At the HSE06 hybrid DFT level, CuAl₂Se₃I (space group P1) shows a magnetic moment of 0.00 μB per atom.
According to r2SCAN meta-GGA, palladinite (PdO) has a magnetic moment of 0.00 μB per atom.
According to r2SCAN+rVV10, pseudobrookite Ga₂TiO₅ has a magnetic moment of 0.00 μB per atom.
At the HSEsol level, AlSb (space group F4̄3m) shows a magnetic moment of 0.00 μB per atom.
At the r2SCAN meta-GGA level, Na₃MgTl₄ (space group I4/mmm) shows a magnetic moment of 0.00 μB per atom.
According to r2SCAN meta-GGA, Tb₂PtAl₆Si₄ (space group R3̄m) (remark: 4f moments left out) has a magnetic moment of 0.00 μB per atom.
At the r2SCAN+rVV10 level, MnSn₄ (space group I4/mmm) shows a magnetic moment of 0.69 μB per atom.
According to r2SCAN meta-GGA, AgZnInTe₃ (space group C222) has a magnetic moment of 0.00 μB per atom.
According to r2SCANh, 2H-CuScO₂ (space group P6₃/mmc) has a magnetic moment of 0.00 μB per atom.
According to HSE06 hybrid DFT, Y₃BiO₇ (space group Cmcm) has a magnetic moment of 0.00 μB per atom.
According to r2SCAN+rVV10, BaSrZrSnO₆ (space group F4̄3m) has a magnetic moment of 0.00 μB per atom.
At the r2SCAN meta-GGA level, Sc₃GaO₆ (space group R3̄) shows a magnetic moment of 0.00 μB per atom.
According to r2SCAN meta-GGA, Ca3Zr2O7 (space group I4/mmm) has a magnetic moment of 0.00 μB per atom.
According to r2SCAN+U, BaFe(PO₄)F₂ (space group P2₁/c) has a magnetic moment of 0.00 μB per atom.
According to r2SCAN meta-GGA, Nb5Ge (space group Cmmm) has a magnetic moment of 0.00 μB per atom.
According to HSEsol, Ga₂SnTe (space group I4̄2d) has a magnetic moment of 0.00 μB per atom.
At the r2SCAN+rVV10 level, LaTh (space group P4/mmm) shows a magnetic moment of 0.00 μB per atom.
At the HSE06+D3 level, chalcopyrite AgInS2 (space group I-42d) shows a magnetic moment of 0.00 μB per atom.
At the HSE06 hybrid DFT level, wurtz-kesterite Ag₂ZnSiS₄ shows a magnetic moment of 0.00 μB per atom.
According to r2SCAN meta-GGA, Ba₂AuInO₄ (space group P4/mmm) has a magnetic moment of 0.00 μB per atom.
At the r2SCAN+rVV10 level, ordered Mg₀.₄Cd₀.₂Zn₀.₄Te (space group I4̄m2) shows a magnetic moment of 0.00 μB per atom.
According to r2SCAN meta-GGA, Y3Co2B2N3 (space group I4/mmm) (remark: the magnetic order is undecided) has a magnetic moment of 0.02 μB per atom.
According to r2SCAN+rVV10, 2H-MoTe2 (space group P63/mmc) has a magnetic moment of 0.00 μB per atom.
According to HSEsol, spinel ZnFe2O4 (space group Fd-3m) has a magnetic moment of 1.43 μB per atom.